{"compound": "Ir", "space_group": "Fm-3m, cubic", "system": "randomly located hydrogen interstitial defects (H_i), 12.0 per 100 lattice sites", "method": "DFT-PBEsol", "typical H–H NN distance [Å]": 2.70, "typical shortest H–Ir distance for each H atom [Å]": 1.91, "typical Ir–Ir NN distance [Å]": 2.68}
{"compound": "NH2/NH-terminated amorphous Si3N4 (4.3 NH2/nm², 4.3 NH/nm²)", "system": "reaction Hacac → acac* + H* (by O-H scission, opening one of the surface's Si-N bonds; Hacac = acetylacetone (enol)), 1.16 nm² cell", "method": "r2SCAN+rVV10", "remark": "its edge-sharing tetrahedra may be unusually reactive; one patch of a glass that a learned potential made; the slab has a lower form", "bond distance of the new H-N bond in the final state [Å]": 1.01, "bond distance of the new O-Si bond in the final state [Å]": 1.71}
{"compound": "V_O near an interface of HfO2/SiO2/Si(001)", "system": "0.1 Å into the amorphous SiO2 from interface 2, the first interface of SiO2 with HfO2, at a site bonded to 2 Hf + 1 Si", "method": "DFT-HSE06", "remark": "one site in one model; shallow levels aren't counted", "equilibrium charge state at EF = E_VBM of Si [e]": 2, "equilibrium defect charge for the Fermi level at EC of Si [e]": 0.00}
{"compound": "Nb5Te4", "space_group": "I4/m, tetragonal", "system": "r2SCAN structure", "method": "r2SCAN+SOC", "ballistic-limit conductance per cross-sectional area, current crossing the (001) plane [×10¹⁵ S/m²]": 0.396, "ballistic-limit conductance per cross-sectional area, current crossing the (100) plane [×10¹⁵ S/m²]": 0.263, "ballistic-limit conductance per cross-sectional area, current crossing the (110) plane [×10¹⁵ S/m²]": 0.264, "ballistic-limit conductance per cross-sectional area, current crossing the (101) plane [×10¹⁵ S/m²]": 0.381, "ballistic-limit conductance per cross-sectional area, current crossing the (111) plane [×10¹⁵ S/m²]": 0.370}
{"compound": "gas-phase reaction TaCl5(py) → TaCl5 + pyridine", "system": "py: pyridine", "method": "PBE0-D3(BJ)", "remark": "not checked against measurements", "BDE_298 [kJ mol⁻¹]": 116.6, "ΔS of reaction at T = 298 K and p = 1 bar [J/(mol K)]": 172}
{"compound": "SiO2", "system": "lattice O atom given an initial recoil energy, α-quartz structure, bonded to 2 Si, 180-atom cell at 0 K, kicked along [-0.78 1 -0.22 -0.16], 89° from pointing at a bonded neighbour, on a line that passes 0.8 Å from the O atom 3.5 Å ahead, one trajectory after a recoil of 13.1 eV", "method": "r2SCAN molecular dynamics", "PKA kinetic energy at t = 2.68 fs [eV]": 12.56, "PKA kinetic energy at t = 4.48 fs [eV]": 11.62, "PKA kinetic energy at t = 6.29 fs [eV]": 10.32, "PKA kinetic energy at t = 8.17 fs [eV]": 8.80, "PKA kinetic energy at t = 12.3 fs [eV]": 5.59, "PKA kinetic energy at t = 18.78 fs [eV]": 2.25}
{"compound": "BaTiO3", "space_group": "P4mm, tetragonal", "system": "tetragonal perovskite structure, in tension along [110], other stresses relaxed", "method": "DFT-r2SCAN", "remark": "in r2SCAN the structure is unstable, or nearly so, even before it's strained", "transverse strain along [001] at 15% tensile strain [%]": -6.4, "transverse strain along [001] at 17.5% tensile strain [%]": -6.9, "transverse strain along [001] at 20% tensile strain [%]": -7.4, "transverse strain along [001] at 22.5% tensile strain [%]": -7.8, "transverse strain along [001] at 25% tensile strain [%]": -8.2, "transverse strain along [001] at 27.5% tensile strain [%]": -8.3}
{"compound": "amorphous phase of In-Ga-Zn-O with 1:1:2 cation stoichiometry", "system": "O atom (bonded to 1 Ga and 3 Zn; 3.89 Å from the defect) at interstitial H (charge +1; as a hydroxyl; nearest metals Zn at 2.6 Å, In at 2.6 Å, In at 2.8 Å, Zn at 2.8 Å and Ga at 3.0 Å)", "method": "LAK on r2SCAN geometries", "remark": "such values missed their lab check; a learned potential made the glass", "NQCC C_Q for ¹⁷O [MHz]": 1.75}
{"compound": "amorphous phase of In-Ga-Zn-O with 2:1:1 cation stoichiometry", "system": "Ga atom (bonded to 5 O; to 4 O without the defect; 3.51 Å from the defect) at an O vacancy holding one H (charge +1; as H on metal; the missing O was bonded to 1 Ga and 2 Zn; nearest metals Ga at 1.9 Å, Zn at 2.0 Å, Zn at 2.8 Å, Zn at 3.0 Å and Zn at 3.3 Å)", "method": "LAK on r2SCAN geometries", "remark": "such values missed their lab check; a learned potential made the glass; the sign means little, as η is near 1", "⁷¹Ga NMR quadrupolar coupling parameter C_Q [MHz]": -12.9}
{"compound": "Si-substituted Pca2₁ Hf0.5Zr0.5O2, 6.25% of cation sites", "system": "clamped to the polar phase's (001) plane at -1% biaxial strain, in its own lowest orientation, one quasi-random Hf15Zr15Si2O64 cell", "method": "DFT (LDA)", "remark": "not checked against measurements", "pseudocubic short-axis length [Å]": 4.929, "intermediate-length cell edge in the pseudocubic setting [Å]": 5.002, "longest pseudocubic lattice constant [Å]": 5.174}
{"compound": "gas-phase reaction AlMe3 + H2S → AlMe2(SH) + CH4", "method": "transition-state theory on ωB97M-V//PBE0-D3(BJ)", "remark": "not checked against measurements; the barrier from the reactants' complex may be much higher", "log10(k′/s⁻¹), with k′ the pseudo-first-order rate constant at 100 Pa co-reactant and 200 °C": -0.3, "log10(k′/s⁻¹), with k′ the pseudo-first-order rate constant at 100 Pa co-reactant and 300 °C": 0.3, "log10(k′/s⁻¹), with k′ the pseudo-first-order rate constant at 100 Pa co-reactant and 400 °C": 0.7}
{"compound": "D024 TiPd3", "space_group": "P63/mmc, hexagonal", "system": "r2SCAN structure", "method": "r2SCAN + Boltzmann transport with a constant mean free path", "remark": "this method missed its lab check", "ordinary RH (B ∥ a, B → 0, 295 K) [×10⁻¹⁰ m³/C]": 1.82, "295 K low-field ordinary Hall coefficient (B along c, electrons negative, holes positive) [×10⁻¹⁰ m³/C]": 15.9, "295 K ordinary Hall coeff. (low field, avg. over directions, − for electrons, + for holes) [×10⁻¹⁰ m³/C]": 6.52}
{"compound": "a-Al2O3 functionalized with OH at 7.2 groups/nm²", "system": "Cl atom (bonded to Hf; accepting an H bond from O; Cl-Hf 2.47 Å; one of 2 alike) of intact adsorbed HfCl4, coverage 0.90 per nm²", "method": "PBEsol ΔSCF on r2SCAN+rVV10 geometries", "remark": "not checked against measurements; one small patch, and a learned potential made the glass; the surface is metastable, as it has a lower form; a bond of the surface opens", "Cl 2p3/2 CLS vs. Hf-bonded Cl in gas-phase HfCl4 [eV]": -3.18}
{"compound": "elementary step CH3N* → CH3* + N* at the Al/Ni-terminated (110) surface of NiAl", "method": "RPBE//rev-vdW-DF2", "barrier height from the adsorbed reactant to the transition state [eV]": 2.02}
{"compound": "Ru-for-Si substitution at the (131) twin interface in TiSi2 with the C54 structure", "system": "substituting on the most compressed Si site, one solute atom per 0.73 nm², with a the shortest axis and c the longest", "method": "DFT-r2SCAN", "remark": "not checked against measurements", "ΔE_seg from a substitutional site in bulk TiSi2 (negative = attractive) [eV]": -0.79}
{"compound": "surface step Ta(C2H5)Br4* + H* ⟶ TaBr4* + C2H6* on Al3Ta(110) terminated by Al", "method": "RPBE//rev-vdW-DF2", "remark": "a lower minimum lies just before the saddle", "activation energy relative to the separately adsorbed reactants [eV]": 0.38}
{"compound": "amorphous SiCN:H with a hydrogen content of 39 at.% (simulation cell Si36N22C28H54)", "system": "reaction Si-CH3 + NH3 → Si-NH2 + CH4 of one molecule with one Si-CH3 bond, at one 1.87 Å bond picked for a low transition state, with the attacked Si bonded to 2 N and 2 C, and the leaving C to 3 H and 1 Si at angles of 109°, 110° and 114° to the bond", "method": "r2SCAN+rVV10", "remark": "not checked against measurements; the glass is a bond-switching model", "initial-state energy (molecule next to the bond) referenced to the free gas and the bare glass [eV]": -0.28}
{"compound": "Si(100)-(2×1), with one H on each dimer atom", "system": "reaction Si-H* + SiH2I2 → Si-SiH2I* + HI (ligand exchange on a hydrogen-ended surface), 1.18 nm² cell", "method": "HSE06-D3(BJ)//r2SCAN+rVV10", "remark": "not checked against measurements", "activation barrier from the adsorbed state [eV]": 1.45, "relative energy of the transition state (zero = separated reactants) [eV]": 0.83, "reverse reaction barrier relative to the adsorbed product state [eV]": 0.95, "max(Ej − Ei) over all states i and later states j of the reaction path, including the desorbed state [eV]": 1.45}
{"compound": "the reaction CNH* → CN* + H* on Mo(110)", "method": "harmonic transition-state theory on r2SCAN+rVV10//rev-vdW-DF2", "remark": "the same calculation in rev-vdW-DF2 missed its lab check on barriers", "log10(k1/s⁻¹), forward step, T = 200 °C": 4.3, "log10(k1/s⁻¹), forward step, T = 300 °C": 5.8, "log10(k1/s⁻¹), forward step, T = 400 °C": 7.0, "log10 kb (s⁻¹ per site, unit coverages) at 300 °C": -2.3}
{"compound": "CO adsorption on Ge(100)-2×1 with a single Cl on each atom of every dimer", "system": "coverage 0.78 per nm², intact", "method": "RPBE-D3//r2SCAN+rVV10", "remark": "not checked against measurements", "energy of adsorption, negative when adsorption is favorable [eV]": -0.10}
{"compound": "AlN(0001) surface with three F atoms per four surface Al atoms", "system": "surface Al atom (bonded to F and 3 N; 1.7 Å below the adsorbate-free surface's top heavy atom) beside reacted AlMe2Cl (split into C2H6Al (on Al and F) and Cl (on Al)), coverage 1.00 per nm²", "method": "r2SCAN ΔSCF on r2SCAN+rVV10 geometries", "remark": "its lab check passed, but had no case like this; the slab has an unscreened polarization field; the slab's own field lowers the top's lines by roughly 0.55 eV against the substrate's; other products may be lower", "Al 2p3/2 binding energy shift relative to the substrate peak [eV]": -0.32, "Al 2p3/2 CLS in the initial-state approximation, relative to the substrate peak [eV]": -0.74}
{"compound": "glassy Al3O3N", "system": "one Ar atom, at one cell's lowest site, centred 2.08 Å from the nearest atom of the undisturbed glass, closest contact Ar to Al 2.39 Å, at rest", "method": "r2SCAN+rVV10", "remark": "a learned potential made the glass", "highest harmonic frequency of the guest (host atoms fixed) [1/cm]": 290, "rigid-host harmonic frequency ω of guest mode 2 (in descending order of frequency) [1/cm]": 220, "3rd highest harmonic vibrational wavenumber of the guest in the rigid glass [1/cm]": 160}
{"compound": "reaction H2* + F* → HF* + H* on Mo/Si-terminated tetragonal MoSi2(110)", "method": "rev-vdW-DF2", "remark": "not checked against measurements", "reaction energy with each species adsorbed separately [eV]": 1.07}
{"compound": "gaseous OsO2Cl2", "system": "name: dichlorodioxoosmium", "method": "ωB97M-V//ωB97X-D3(BJ)", "remark": "not checked against measurements", "vertical IE [eV]": 10.23, "adiabatic ionization energy (AIE) [eV]": 9.90, "VEA [eV]": 2.51, "adiabatic electron affinity (AEA) [eV]": 2.94}
{"compound": "gas-phase dissociative ionization e⁻ + MeCH=NH → CH2CHNH + H⁺ + 2 e⁻", "system": "parent molecule: ethanimine", "method": "CCSD(T)//ωB97X-D3(BJ)", "thermochemical threshold at 0 K [eV]": 17.51}
{"compound": "gaseous SnH3Et", "system": "name: ethyltrihydridotin", "method": "ωB97X-D3(BJ)", "central atom–ligand distance d(Sn–H) [Å]": 1.706, "central atom–ligand distance d(Sn–C) [Å]": 2.138, "θ_min(C–Sn–H) [deg]": 109, "max. bond angle C-Sn-H [deg]": 111, "hydrogen–tin–hydrogen angle [deg]": 109}
{"compound": "a-InGaZnO4 (low density, 5.24 g/cc)", "system": "O atom (neighbours Ga at 1.82 Å (which has 3 O), Zn at 1.89 Å (4 O), Zn at 1.94 Å (4 O); 2.87 Å from the defect) at interstitial H (charge -1; as H on metal; nearest metals Ga at 1.6 Å, Zn at 3.1 Å, Zn at 3.2 Å, Ga at 3.2 Å and Zn at 3.3 Å)", "method": "DFT-r2SCAN", "remark": "such values missed their lab check; a learned potential made the glass; usually not the lowest form at this charge", "NQCC C_Q for ¹⁷O [MHz]": 4.32, "EFG asymmetry parameter η": 0.25}
{"compound": "an O vacancy near the interface of amorphous SiO2 on amorphous InGaZnO4", "system": "1.2 Å into the amorphous InGaZnO4 from interface 2, at a site bonded to 3 In", "method": "DFT-HSE06", "remark": "one site in one model; a metastable level; the glass itself may hold the carrier; not converged with the cell's size; an unsure charge correction; this method missed its lab check; includes rebonding", "vertical CTL (-1 → -2) referenced to the VBM of a-InGaZnO4 [eV]": 3.47, "relaxation energy after the vertical transition from charge -1 to -2 [eV]": 0.88, "vertical CTL (-2 → -1) referenced to the VBM of a-InGaZnO4 [eV]": 1.57, "relaxation energy after the vertical transition from charge -2 to -1 [eV]": 1.02, "total mass-weighted displacement, -1/-2 [amu^½ Å]": 8.1}
{"compound": "second intermediate in the aqueous cleavage of the Si-O bond of Si(OH)F2-OSiH3 (a cluster model of SiO2) by F⁻", "system": "2 further explicit waters, etchant at 1 mol/L, associative path; at this point: adduct", "method": "B3LYP-D4/C-PCM", "Si–O distance to the leaving group [Å]": 1.706}
{"compound": "clean TiO2 anatase (101)", "system": "ordered monolayer of the amine C4H11N (R-NH2 → RNH2*, R = butyl), 5.17 molecules per nm², 2 per cell", "method": "rev-vdW-DF2", "remark": "this kind of calculation missed its lab check; such tilts were far too large", "average chain tilt angle with respect to the surface normal [deg]": 19.5}
{"compound": "clean (100)-oriented TiN surface", "system": "Si atom (bonded to 4 H, and to N of the surface) of intact adsorbed SiH4, coverage 0.86 per nm²", "method": "PBEsol ΔSCF on r2SCAN+rVV10 geometries", "remark": "not checked against measurements", "ΔBE(Si 2p3/2) vs. Si bonded to 4 H in gas-phase SiH4, after adding the work function Φ of the adsorbate-free surface [eV]": -2.91}
{"compound": "diffusion of the Si vacancy along the coincidence interface of B20 CoSi(001) with Ti(0001)", "system": "matched at 6:15 surface cells, rotated by 0°, Ti strained by 3.4% and -0.5%", "method": "RPBE", "remark": "the same calculation in r2SCAN missed its lab check; an idealized interface; metastable, as the host can rebuild around the defect; not relaxed in its magnetic state; may depend on the cell's width; the interface was relaxed in a higher electronic state", "energy barrier to migration along [100] [eV]": 1.22, "minimum migration barrier over directions, relative to the bulk value [eV]": 0.30, "migration barrier in the easiest direction minus the bulk's, plus the segregation energy [eV]": -0.36}